DFT results

C5Si3TaW (P3m1)
functional: r²SCAN+rVV10
electronic DOS in a window of about ±0.2 eV centered on the Fermi energy: 0.213 states/eV per atom